Computed values

Compound; Space group; System; Method; ΔE_f [eV atom⁻¹]; measured
L10 IrV; P4/mmm; without spin polarization; r²SCAN; -0.56; -
tetragonal GaAuK2; P4/nmm; -; r²SCAN+rVV10; -0.18; -
triclinic Fe7Si4O16; P-1; -; r²SCAN+U; -2.22; -
monoclinic BiPbTl3; C2/m; -; r²SCAN+rVV10; -0.01; -
cubic MgSr; Pm-3m; -; r²SCAN; -0.05; -
cubic Sn2Gd2O7; Fd-3m; -; r²SCAN; -2.80; -
monoclinic Ga8Cd16Ag7NaS32; Cm; -; r²SCANh; -0.79; -
orthorhombic Sb3O7F; Cmmm; -; r²SCAN; -1.48; -
tetragonal ZrMgN2; I4_1/amd; -; r²SCAN; -1.62; -
Pt2Bi3Sb; P21; -; r²SCAN; -0.32; -
orthorhombic PdSr2Ge; Amm2; -; r²SCAN; -0.67; -
tetragonal MoHf4N4; I4/m; -; r²SCAN+rVV10; -1.65; -
tetragonal ordered Ba0.25Ca0.75TiO3; I4mm; -; r²SCAN+rVV10; -3.46; -
hexagonal PdRe3; P6_3/mmc; -; r²SCAN; -0.06; -
hexagonal Au6TlRb3Se5; P-62c; -; r²SCAN+rVV10; -0.54; -
rhombohedral Ir2Ge3; R-3c; -; r²SCAN; -0.24; -
Sr2MnCl6; P21/c; -; r²SCAN+U; -2.43; -
quartz-type GaAsO4; -; -; r²SCAN; -1.65; formation enthalpy = -240.6 kcal/mol (298 K)
tetragonal Ta2LaGe2; I4/mmm; -; r²SCAN; -0.59; -
KAuO; I4/mmm; -; r²SCAN+rVV10; -0.95; -
Bi4Ru6O19; P1; -; r²SCAN; -1.14; -
orthorhombic Ga3ZrY; Cmcm; -; r²SCAN; -0.55; -
monoclinic Gd2CaTe4; P2/m; -; r²SCAN; -1.72; -
orthorhombic Ag2SiO3; P2_12_12_1; -; r²SCAN+rVV10; -1.60; -
Cu2CdSiSeS3; Cm; -; HSE; -0.62; -
rhombohedral Bi2CaTe4; R-3m; -; r²SCAN; -0.72; -
monoclinic Nb16SnSr7O32; Cm; -; r²SCANh; -2.82; -
monoclinic MoHfSb4; Cm; -; HSE; -0.28; -
orthorhombic AgTlTe; Pnma; -; r²SCAN; -0.27; formation enthalpy = -63.6 kJ/mol (298 K, EMF)
tetragonal InCuSiTe4; I-4; -; HSE06+D3; -0.22; -
monoclinic ordered Sr0.25Ca0.75NiS2O8; C2; -; r²SCAN+U; -1.99; -
tetragonal Cd9Hg2Sr; I4_1/amd; -; r²SCAN; -0.16; -